Calculations on SiHBr₂* dissociation to SiHBr* + Br* over the hexagonal MoSi₂(101̄1) surface with Si termination with harmonic transition-state theory on r2SCAN+rVV10//rev-vdW-DF2 (remark: the same calculation in rev-vdW-DF2 missed its lab check on barriers; the surface itself rearranges; an earlier saddle may be higher) yield a decadic logarithm of the forward rate coefficient in s⁻¹ at 200 °C of 12.0, a decadic logarithm of the forward rate coefficient in s⁻¹ at 300 °C of 12.1, a decadic logarithm of the forward rate coefficient in s⁻¹ at 400 °C of 12.2 and a log10 of the reverse reaction rate per site in s⁻¹ at unit coverages and 300 °C of 5.2.
With harmonic transition-state theory on optB88-vdW//rev-vdW-DF2, we obtain for the dissociation step *Rh(C₂H₅)(CO)₂ → *Rh(CO)₂ + *C₂H₅ on the (110) facet of RhAl terminated by both Al and Rh (remark: the same calculation in rev-vdW-DF2 missed its lab check on barriers) a decadic logarithm of the forward rate coefficient in s⁻¹ at 200 °C of 6.7, a decadic logarithm of the forward rate coefficient in s⁻¹ at 300 °C of 7.8, a decadic logarithm of the forward rate coefficient in s⁻¹ at 400 °C of 8.6 and a log10 of the reverse reaction rate per site in s⁻¹ at unit coverages and 300 °C of 5.2.
With harmonic transition-state theory on r2SCAN+rVV10//rev-vdW-DF2, we obtain for the reaction dmap* → CH3N(CH3)CH2C(CH3)O* + H* on Ni/Si-terminated NiSi(111) (dmap: 1-dimethylamino-2-propoxide) (remark: the same calculation in rev-vdW-DF2 missed its lab check on barriers) a decadic logarithm of the forward rate coefficient in s⁻¹ at 200 °C of -0.2, a decadic logarithm of the forward rate coefficient in s⁻¹ at 300 °C of 2.1, a decadic logarithm of the forward rate coefficient in s⁻¹ at 400 °C of 3.7 and a log10 of the reverse reaction rate per site in s⁻¹ at unit coverages and 300 °C of -2.7.
Calculations on the dissociation step Al(L)Cl* → Al(L)* + Cl* (L = N,N'-dimethylacetamidinate) on the Al/Sc-terminated Al₃Sc(111) slab (Me-amd: N,N'-dimethylacetamidinate) with harmonic transition-state theory on rev-vdW-DF2 (remark: this method missed its lab check on barriers) yield a decadic logarithm of the forward rate coefficient in s⁻¹ at 200 °C of 9.1, a decadic logarithm of the forward rate coefficient in s⁻¹ at 300 °C of 9.6, a decadic logarithm of the forward rate coefficient in s⁻¹ at 400 °C of 9.9 and a log10 of the reverse reaction rate per site in s⁻¹ at unit coverages and 300 °C of 13.1.